Simulation summary

[HSE06 (relaxed in HSE06)] substitutional Cl on the O site in amorphous In-Ga-O (In:Ga = 2:1), mean over sites, EF = E_CBM, vs. ½Cl2 and ½O2 (remark: a learned potential made the glass; not checked against measurements; some sites trap no further electrons; some of its traps are shallow in r2SCAN, and may ionise in a larger cell): E_f (q = -1) = 3.87 eV
[rev-vdW-DF2] CH3N adsorbate on (021)-oriented C49 TiSi2 terminated by its Si plane (lattice constants a < c < b) (remark: this method missed its lab check): formation energy (gas-phase references: CH4, NH3, H2) = -0.03 eV
[r2SCAN+rVV10//rev-vdW-DF2] Al(C2H5)3Cl adsorbed on Al/Ir-terminated IrAl(110) (remark: the same calculation in rev-vdW-DF2 missed its lab check; a bond is so stretched that an adsorbate may be little more than its pieces; some starts fell apart, so it may be short-lived): formation energy relative to Al(s), CH4(g), HCl(g) and H2(g) = 1.53 eV
[rev-vdW-DF2] Rh(CH3C(O)CHC(CH2)O)(CO)2 adsorbed on Si-terminated MnP-type RhSi(011) (axes b < a < c) (remark: this method missed its lab check): formation energy relative to Rh(s), CH4(g), H2O(g) and H2(g) = 6.98 eV